DFT results

Na3Ba2SrP3 (P-62m) by HSEsol => calculated minimum direct energy gap 0.85 eV, theoretical density 3.52 g/cc, formation energy with respect to competing phases 198 meV per atom
LaAu2 (Fd-3m) by DFT-PBE => V/N 23.0 Å³/atom
Bi2CsF7 (Cmmm, no. 65) by DFT-r2SCAN => theoretical density 6.24 g/cc, formation energy with respect to competing phases 51 meV per atom, cohesive energy per atom 3.80 eV/atom
SnBaNa2 (P63/mmc, no. 194) by r2SCAN+rVV10 => net magnetization 0.00 μ_B/atom